Computed values

ordered Hf0.25Zr0.5Ti0.25N in Pmm2 by GAM → electronic DOS in a window of about ±0.2 eV centered on the Fermi energy 0.312 states/eV per atom
BaLaZn2Sn2 in P-3m1, using the BaSrZn2Sn2 cell parameters by PBEsol → electronic DOS in a window of about ±0.2 eV centered on the Fermi energy 0.508 states/eV per atom, orientationally averaged unscreened plasma frequency 2.319 eV, basal-plane Drude plasma energy ħω_p 2.783 eV, ρ_0λ averaged over transport directions 31.17 10⁻¹⁶ Ω m², (ρλ)_ab 21.58 10⁻¹⁶ Ω m²
Fe3Sn2Pb in P-6m2 by LDA → electronic DOS in a window of about ±0.2 eV centered on the Fermi energy 0.862 states/eV per atom, degree of spin polarisation around E_F -24.83 %, maximum spin magnetic moment on a single atom 2.199 μB
ZrTiAs in I4/mmm, at 15 GPa by AM05 → electronic DOS in a window of about ±0.2 eV centered on the Fermi energy 0.521 states/eV per atom
Sn3Se4Te2 in P-3m1 by SCAN+rVV10 → electronic DOS in a window of about ±0.2 eV centered on the Fermi energy 0.207 states/eV per atom
Cu8Al in I4/mmm by PBEsol → electronic DOS in a window of about ±0.2 eV centered on the Fermi energy 0.311 states/eV per atom, G_VRH 58.48 GPa, VRH Young's modulus 156.5 GPa, C11 267.5 GPa, C12 73.41 GPa, C13 141.8 GPa
YAl2Si2 in C2/m by LDA → electronic DOS in a window of about ±0.2 eV centered on the Fermi energy 0.579 states/eV per atom, orientationally averaged unscreened plasma frequency 6.463 eV, ρ_0λ averaged over transport directions 8.680 10⁻¹⁶ Ω m²
Ga3BAsSb2P in Pm by PBEsol → electronic DOS in a window of about ±0.2 eV centered on the Fermi energy 0.074 states/eV per atom, G_VRH 42.41 GPa, VRH Young's modulus 105.7 GPa, VRH Poisson's ratio 0.246, estimated Vickers hardness (empirical correlation) 6.404 GPa, longitudinal sound velocity v_l (polycrystalline) 4.826 km s⁻¹
SnMoS4 in Cm by HSE06 → electronic DOS in a window of about ±0.2 eV centered on the Fermi energy 0.228 states/eV per atom
Ag4Al in C2/m, using the Ag4In cell parameters by TM → electronic DOS in a window of about ±0.2 eV centered on the Fermi energy 0.302 states/eV per atom
ScZrSnC in P-3m1 by PBEsol → electronic DOS in a window of about ±0.2 eV centered on the Fermi energy 0.450 states/eV per atom, G_VRH 78.61 GPa, VRH Young's modulus 193.0 GPa, C11 229.7 GPa, C12 67.79 GPa, C13 62.12 GPa
MgMnCo2 in P4/mmm, -0.75% biaxial strain parallel to (001) by LDA → electronic DOS in a window of about ±0.2 eV centered on the Fermi energy 0.944 states/eV per atom, average v_F 1.832 10⁵ m/s, degree of spin polarisation around E_F 47.23 %, maximum spin magnetic moment on a single atom 1.905 μB